{"compound": "Al(CH₃)ClF(ads) on RhAl(110) with Al/Rh termination", "method": "rev-vdW-DF2", "remark": "some starts fell apart, so it may be short-lived", "shortest Al-Rh distance (adsorbate Al, surface Rh) [angstrom]": 2.48, "shortest Al_ads–Al_surf distance [angstrom]": 2.85, "shortest Cl-Rh distance (adsorbate Cl, surface Rh) [angstrom]": 2.56, "shortest F-Al distance (adsorbate F, surface Al) [angstrom]": 1.89, "length of the Al–C bond in the adsorbed state [angstrom]": 1.95, "length of the C–H bond in the adsorbed state [angstrom]": 1.10}